DFT results

interstitial H near the interface of Al2O3 on As-terminated In0.5Ga0.5As(001) (5.0 Å into the amorphous Al2O3 from interface 1, the upper As-terminated (001) face of In0.5Ga0.5As against Al2O3, bonded to 1 O at charge +1, bonded to 2 Al at charge -1) was studied in TASK (remark: one site in one model; shallow levels aren't counted; its depth differs with its charge), where its equilibrium defect charge state across the full band gap of In0.5Ga0.5As equals -1 e.